Simulation summary

With DFT-PBEsol, we obtain for Cu2AgIn (P4/mmm) a density of states within about 0.4 eV of the Fermi level of 0.268 states/eV per atom.